* NiCl2* → NiCl* + Cl* on Ni/Si-terminated NiSi(111) with 5.2 preadsorbed CH3 per nm², slab cell with a surface area of 1.16 nm²: rev-vdW-DF2 (remark: this method puts whole depositions too far uphill; the layer rearranges into a higher form than its reference, and a lower one may exist; it may split as it lands) reaction energy with each species adsorbed separately -0.16 eV
* amorphous In-Ga-Zn oxide (In:Ga:Zn = 1:2:1), O atom (bonded to 2 Ga and 1 Zn; 3.72 Å from the defect) at an O vacancy holding one H (charge +1; as H on metal; the missing O was bonded to 1 In, 1 Ga and 1 Zn; nearest metals Ga at 1.8 Å, Zn at 2.3 Å, In at 2.6 Å, Ga at 3.2 Å and Zn at 3.3 Å): r2SCAN (remark: such values missed their lab check; a learned potential made the glass) C_Q(¹⁷O) 5.53 MHz, asymmetry parameter of the nuclear quadrupole interaction 0.47
* H-terminated Ge(110) (one H per surface Ge atom), etch step (*Ge)(*GeH)2GeF + HCl(g) → (*GeH)2GeClF + *GeH (HCl breaking the Ge-Ge back bond), A_cell = 1.36 nm²: r2SCAN+rVV10 change in outward dipole moment per cell from the initial surface to the transition state -0.03 e Å, Hirshfeld charge on the reacting Cl atom at the transition state 0.05 e, Hirshfeld charge on the reacting H atom at the transition state 0.04 e, change in surface-normal dipole per cell with products adsorbed vs. the pre-reaction surface (outward positive) -0.27 e Å
* TiN(111) capped by a complete NH layer occupying the next N layer's sites, reaction N-H* + Ti(OiPr)4 → N-Ti(OiPr)3* + iPrOH (first ligand exchange), in-plane supercell area 0.93 nm²: transition-state theory on r2SCAN+rVV10 (remark: this method missed its lab check on barriers; a higher saddle may lie on the way; crowded by its periodic images; the products lie above the transition state) log10(k/s⁻¹) from the adsorbed state at 100 °C 4.0, log10(k/s⁻¹) from the adsorbed state at 200 °C 5.9, log10(k/s⁻¹) from the adsorbed state at 300 °C 7.1, log10(k/s⁻¹) from the adsorbed state at 400 °C 7.9
* amorphous Ga-Zn oxide (Ga:Zn = 1:5), Zn atom (bonded to 4 O; 3.26 Å from the defect) at interstitial H (charge +1; as a hydroxyl; nearest metals Zn at 2.5 Å, Zn at 2.5 Å, Ga at 2.7 Å, Zn at 2.9 Å and Zn at 3.3 Å): r2SCAN (remark: such values missed their lab check; a learned potential made the glass) ⁶⁷Zn quadrupolar coupling constant C_Q 13.6 MHz, asymmetry parameter of the nuclear quadrupole interaction 0.69
* C dangling bond (backed by three Si, a C adatom over a second-layer C) with added NH2 near the interface of SiO2 on the polar faces of 4H-SiC, 0.4 Å from interface 1 on the amorphous SiO2 side, Si-face (0001) 4H-SiC/SiO2 interface: r2SCAN (remark: one site in one model; a lower structure may be missing; the passivant also bonds to other atoms; the defect moves or rebonds away from this site; the same calculation in HSE06 missed its lab check) defect level (+2/+1) above EV of 4H-SiC 0.57 eV
* isolated slab of 6 cation layers cleaved from bulk rutile TiO2 (P42/mnm) along the (101) plane, 2×1 cell, on both faces each of 1 O replaced by 2 Cl, 50 Å² cell: PBEsol on r2SCAN+rVV10 geometries (remark: not checked against measurements) surface energy per unit area (mean of both faces, relative to the crystal and free HCl and H2O at 0 K) 0.7 J/m^2, surface reaction energy for HCl on the bare film, per O swapped for 2 Cl with H2O eliminated (negative if downhill) -1.360 eV, absolute electrostatic potential energy difference between the vacuum regions on either side of the slab 0.02 eV
* aminated m-HfO2(001) (3.8 μ-NH2 nm⁻², 3.8 μ-OH nm⁻²), surface Hf atom (bonded to 6 O; 1.7 Å below the adsorbate-free surface's top heavy atom) beside reacted O3 (split into HO2 (with H from the slab, on Hf) and H2NO (with NH2 from the slab, with no bond to the surface)), adsorbate coverage of 0.95 per nm²: r2SCAN ΔSCF on r2SCAN+rVV10 geometries (remark: its lab check passed, but had no case like this; the surface is metastable, as it has a lower form; its calibration, in a metal, may not carry over; other products may be lower; less sure for a transition metal in a compound) Hf 4f7/2 core ionization energy (relative to the vacuum level of the surface with no adsorbate, calibrated using one experimental peak) 20.84 eV
* wet-etch step in which aqueous H2F3⁻ breaks the Si-O bond of Si(OH)2-O in a Si(OH)2O(SiH2O)2 ring model of strained SiO2, associative pathway, 3 additional explicit waters, etchant concentration 1 mol/L: LC-ωPBE-D3(BJ)/SMD//B3LYP-D4 (remark: this method missed its lab check) ΔG‡ at 25 °C (maximum rise in G from the reactants or any prior minimum) 56.3 kJ mol⁻¹, common logarithm of the transition-state theory (TST) rate per bond per second in 1 molar etchant at 25 °C 2.9
* perovskite-type SrTiO3/BaTiO3 superlattice with (111) interfaces, alternating 1 and 3 cation layers, zero stress, space group R3m, pseudocubic axes with a ≤ b ≤ c: PBEsol (remark: the same calculation in r2SCAN+rVV10 missed its lab check; the cell is polar, so this may be a frozen ferroelectric's response; omits the quantum motion that keeps real SrTiO3 non-polar) soft-mode dielectric strength normalised to the sum over all polar phonons (E ∥ a) 0.29, fractional soft-mode contribution to ε_ion along b 0.29
* La-substituted ZnO (P63mc, Zn-site dopant fraction 1.39%, dopant density 5.9×10²⁰ cm⁻³), without spin-orbit coupling, periodic arrangement of neutral dopant atoms, undoped bulk r2SCAN cell dimensions: LAK on r2SCAN geometries (remark: the same calculation in HSE06 missed its lab check) ΔEBM (pristine host, rigid-band model, equal electron density) 0.923 eV, optical effective mass m*_opt from rigidly filling the undoped host's conduction band with as many electrons 0.398 m_0, ħω_p (unscreened, undoped host in the RBA, equal electron density) 1.43 eV
* bare C54-phase TiSi2(001), surface Si atom (bonded to Si and 4 Ti, and to W of the adsorbate; 0.1 Å below the adsorbate-free surface's top heavy atom) beside reacted WCl5 (split into Cl4W (on Si and Ti) and Cl (on Ti)), adsorbate coverage of 0.64 per nm²: r2SCAN on r2SCAN+rVV10 geometries (remark: the thin slab distorts; the surface is metastable, as it has a lower form; other products may be lower) atoms-in-molecules (AIM) charge on Si in the ground state -0.26 e, net Bader charge of the core-ionized silicon atom, core-hole charge included -0.99 e
* Ni diffusion along the Σ5 (210)[001] symmetric tilt grain boundary in fcc Rh: RPBE (remark: the same calculation in r2SCAN missed its lab check) Em of the substitutional Ni–Rh vacancy pair along [001] 1.13 eV, Em of the substitutional Ni–Rh vacancy pair along [1-20] 1.38 eV, Em^[001] (Ni interstitial/interstitialcy) 1.18 eV, Em^[1-20] (Ni interstitial/interstitialcy) 1.72 eV
* bulk AlF3 (R-3c), etch reaction AlF3(s) + 3 H2O(g) → Al(OH)3(g) + 3 HF(g): RPBE//r2SCAN+rVV10 (remark: only r2SCAN+rVV10 has a lab check's verdict) overall reaction energy, normalised to the number of atoms removed 3.28 eV
* isolated slab with 6 metal-atom layers built from bulk ferroelectric Pca21 HfO2 in the (111) orientation, polar c axis, 1×2 cell, 2 OH⁻ on the P+ face, 2 H⁺ on the P− face and 1 Si_Hf per 90 Å², Si in the P+ surface cation layer: r2SCAN+rVV10 (remark: not checked against measurements) mean doping-induced bond-vector change in cation layer 1 from the positive polar face 0.49 Å, mean doping-induced bond-vector change in cation layer 2 from the positive polar face 0.15 Å, mean doping-induced bond-vector change in cation layer 3 from the positive polar face 0.04 Å, mean doping-induced bond-vector change in cation layer 4 from the positive polar face 0.02 Å, mean doping-induced bond-vector change in cation layer 5 from the positive polar face 0.00 Å, mean doping-induced bond-vector change in cation layer 6 from the positive polar face 0.00 Å
* Si (Fd-3m), ordered alloy formed by replacing 1 out of every 16 Si atoms with Se, electrically neutral R3m cell of Si15Se, tensile test along [111], fully relaxed apart from the imposed strain: r2SCAN (remark: the cell distorts with no load, and only one orientation of that was followed; a metastable form, as the cell has a lower one with no load) bond length d of the most stretched Si–Si pair at a tensile strain of 0% 2.370 Å, bond length d of the most stretched Si–Si pair at a tensile strain of 1% 2.385 Å, bond length d of the most stretched Si–Si pair at a tensile strain of 2.5% 2.409 Å, bond length d of the most stretched Si–Si pair at a tensile strain of 5% 2.453 Å, bond length d of the most stretched Si–Si pair at a tensile strain of 7.5% 2.501 Å, bond length d of the most stretched Si–Si pair at a tensile strain of 10% 2.562 Å